Computed values

VFe2Rh5 (Pbam, no. 55); r2SCAN; Bader partial charge averaged over V sites 1.27 e; Bader partial charge averaged over Fe sites 0.72 e; Bader partial charge averaged over Rh sites -0.54 e
NaTl2InBr6 (R-3, no. 148); r²SCAN+rVV10; 6s orbital population per Tl atom (occupied states) 2.0; band center ε_6s − E_VBM of occupied Tl states -3.20 eV; 6p orbital population per Tl atom (occupied states) 0.7; 5s orbital population per In atom (occupied states) 0.9; band center ε_5s − E_VBM of occupied In states -5.89 eV; 5p orbital population per In atom (occupied states) 1.5
RbIn2AcBr6 (R3); r²SCAN+rVV10; atomic volume 38.6 A^3/atom
Sc8CP3Se3 (R-3m, no. 166); r2SCAN; resistivity–mean free path product along the worst axis 36.4 ×10⁻¹⁶ Ω m²